Within N12, a copper atom occupying a silicon lattice site (Cu_{Si}) in cubic platinum gallium silicide PtGaSi [F-43m] (site fraction 1/8) is found to have a density of states within about 0.4 eV of the Fermi level of 0.382 states/eV per atom.

A neutral Sn vacancy (4-fold site) in LaPdAgSn2 [P4/nmm] (30-atom cell, from the pure elements) was studied in r2SCAN+SOC (remark: doubtful: it includes the strain energy of another functional's geometry), where its formation energy equals 1.80 eV.